Calculated properties

r²SCAN predicts that Ba2Zn3GaAl4 [P-4m2] has a volume of 22.4 A^3/atom. r²SCAN+rVV10 gives tetragonal ScZrTe2 [P4mm, No. 99] a volume of 25.9 A^3/atom.